DFT results

Calculations on a (11-20)-oriented Co2AuCuSn4 surface in P-3m1 (d_slab = 10.1 Å) with HSE06 yield a workfunction of 4.57 eV.
With r²SCAN, we obtain for a (0 1 0)-oriented La2FeCoCGe2 surface in Cm (d_slab = 4.0 Å) (remark: doubtful) a workfunction of 3.32 eV.